orthorhombic AlMn3YB (Amm2, #38) / r2SCAN meta-GGA / ρ_calc: 5.33 g/cm3 / ΔE vs. competing phases: 44 meV/atom / energy of cohesion: 4.24 eV atom⁻¹ / electronic density of states at the Fermi level N(EF): 0.22 per eV per atom
orthorhombic Al2Ba2Te5 (Aea2, #41) / r2SCAN meta-GGA / volume per atom: 38.1 Å^3/atom
monoclinic IrScO4 (P2_1/c, #14) / r2SCAN meta-GGA / heat of formation: -2.06 eV atom⁻¹
rhombohedral Sn2Hg3K2 (R-3m, #166), (10-14) surface plane / r²SCAN+rVV10 (remark: perhaps lowered by a distortion) / γ_surf: 0.33 J/m^2
triclinic Sc2S5 (P-1, #2) / r²SCAN+rVV10 / volume per atom: 22.0 Å^3/atom
YMgIr2BeZn (Cm) / r2SCAN meta-GGA / volume per atom: 15.8 Å^3/atom
orthorhombic Ga2Sr2Te5 (Pca2_1, #29) / the learned potential PET-MAD, at its own relaxed structure and not DFT's / equilibrium volume predicted by a machine-learned interatomic potential: 34.69 Å^3/atom / formation energy ΔEf with structures relaxed and evaluated by a machine-learned interatomic potential: -1.115 eV atom⁻¹ / energy relative to competing phases from a machine-learning potential at its own optimized geometries: 53 meV/atom
rhombohedral FeMnYSrO6 (R3, #146) / r²SCAN+U / largest site-resolved magnetic moment: 3.91 Bohr magnetons / spontaneous magnetization: 0.83 T / E(lowest non-FM order) − E(FM): 3 meV per magnetic atom
orthorhombic GaFe2Rb3O6 (P222_1, #17) / HSE06 hybrid DFT / computed lowest direct bandgap: 4.66 eV
rhombohedral GaMn3Zr2 (R-3m, #166) / r2SCAN meta-GGA / heat of formation: -0.30 eV atom⁻¹
SnVO2 (Cmcm) / r²SCAN+U+rVV10 / largest site-resolved magnetic moment: 1.54 Bohr magnetons / spontaneous magnetization: 0.00 T / spin polarization ratio at the Fermi energy (absolute value): 0.00 % / E(lowest non-FM order) − E(FM): -8 meV per magnetic atom
rhombohedral IrY3O6 (R-3, #148) / HSE06 hybrid DFT / computed lowest direct bandgap: 3.85 eV
trigonal MoNbZrS5 (P3, #143) / r²SCAN+rVV10 / volume per atom: 19.3 Å^3/atom
monoclinic SnFeLaO5 (P2_1, #4) / r²SCAN+U+rVV10 / volume per atom: 13.1 Å^3/atom
trigonal AlSiTe3 (P-31m, #162) / SCAN / volume per atom: 30.1 Å^3/atom
tetragonal Sn3O4 (tritin tetraoxide) (P4_2/mbc, #135) / r²SCAN+rVV10 / heat of formation: -1.63 eV atom⁻¹
triclinic Mo3Te5 (P-1, #2) / r²SCAN+rVV10 / computed band gap: 0.00 eV
Cu12Fe17RuO40 (C2/m) / r2SCAN meta-GGA (remark: the magnetic order is undecided) / magnetic moment per atom: 0.29 μB/atom
monoclinic AlPO4 (aluminum orthophosphate) (P2, #3) / DD-RSH-CAM / computed band gap: 7.72 eV; vs measured: AlPO4 (phase not stated): optical gap = 8.1 eV
rhombohedral Sr5Ca2Hf7B14O42 (R3, #146) / PBE0 / volume per atom: 12.0 Å^3/atom
monoclinic Fe7MoY4Si8 (C2, #5) / r2SCAN meta-GGA / volume per atom: 15.9 Å^3/atom
orthorhombic Mn2CuSrO5 (Pnma, #62) / r2SCAN meta-GGA / heat of formation: -2.05 eV atom⁻¹
triclinic TiGeMoS4 (P-1, #2) / r²SCAN+rVV10 / volume per atom: 18.8 Å^3/atom
monoclinic KMgFeP2O8 (P2_1/c, #14) / r²SCAN+U / volume per atom: 12.9 Å^3/atom